First-principles data

With DD-RSH-CAM with spin-orbit coupling, we obtain for KSe3Ta (Pnma, orthorhombic) a computed band gap of 1.08 eV. With DFT-HSE06, we obtain for O2V (P4/nmm, tetragonal) a net moment of 0.00 μB/atom. With r²SCAN+rVV10, we obtain for Ca2ClN2Nd (0001) (P-3m1, trigonal) (remark: about 1.7 eV less on a face of like energy; 4f levels left out) a semilocal ionisation energy of 5.10 eV and a semilocal electron affinity of 3.63 eV. With DFT (LDA), we obtain for Mo2Os3Si (P63/mmc, hexagonal) a shear modulus of 96 GPa and a Young's modulus of 262 GPa. With DFT-r2SCAN, we obtain for AlFe4HSiTi2 (Pmmm, orthorhombic) a net moment of 0.00 μB/atom. With r²SCAN+rVV10, we obtain for BaBeTe2 (I4/mcm, tetragonal) a net moment of 0.00 μB/atom. With r²SCAN+rVV10, we obtain for Ba4LaO8Sr3 (I4/mmm, tetragonal) a bulk modulus of 90 GPa. With HSE06 with spin-orbit coupling where it matters, at 300 K, we obtain for mullite-type Al4Bi2O9 a density-of-states mass of the electrons in HSE06 of 0.69 mₑ. Calculations on WCS (P63mc) with DFT-HSE06 yield a computed least direct gap of 1.30 eV, a computed band gap with spin-orbit coupling of 0.52 eV, a density of 10.11 g/cm³ and an energy above competing phases of 620 meV/atom. Calculations on CeO16Th7 (C2/m, monoclinic) with DFT-r2SCAN yield a shear modulus of 91 GPa and a Young's modulus of 237 GPa. Calculations on the (011) surface of LiSbO3 (Pnna) (against: InP) with band alignment (HSE06, as a correction to r²SCAN+rVV10) (remark: from the mean of two faces 1.9 eV apart; about 0.9 eV less on a face of like energy) yield a barrier for electrons from InP by HSE06 at the most stable face of 0.54 eV and a limiting barrier from InP by HSE06 of 0.54 eV. With DFT (LDA), we obtain for Co11Ge12Nb13 (Pm, monoclinic) (compare: mixture) a computed band gap in LDA of 0.00 eV. With DFT-r2SCAN, we obtain for high-temperature BaO3Si a density of 4.41 g/cm³, an energy above competing phases of 15 meV/atom and a cohesive energy of 6.27 eV/atom. As measured, BaO3Si (P212121) has a density of 4.4 g/cm³. With DFT-r2SCAN, we obtain for K2MgP2S6 (P21/c) an electronic permittivity by r2SCAN of 3.77. Calculations on Ba16Cu7LaO48TaTe7 (P2/m, monoclinic) with r²SCAN+U yield a bulk modulus of 121 GPa. Calculations on B2HfNi (111) (Cmcm, orthorhombic) (NM calculation) with DFT-r2SCAN yield a surface energy of 2.89 J/m2.